Computed values

Formula, Symmetry, System, Method, Remark, Result
(11-20) CuPt-ordered In0.5Al0.5P surface, #160, 4.1 Å thick layer, PBE, -, average nearest-neighbor distance 2.365 Å; height difference between the highest and lowest nuclei in the film 2.655 Å; minimum nearest-neighbour distance 2.307 Å
Y2TaNbO8, #5, "neutral yttrium vacancy (V_Y) (site 2 of 2), 24 atoms per supercell, pure elements as reference", PBEsol, "doubtful: the run may have ended in a false, metastable or unconverged electronic or spin state", energy of formation 15.1 eV
WSSe, #160, "two-dimensional crystal, 2 monolayers", LDA, doubtful, E_vac − E_CBM 3.6 eV
ScGa2Al3N6, #8, -, PET-MAD-S 1.6 (machine-learned potential), -, average volume per atom 11 Å³/atom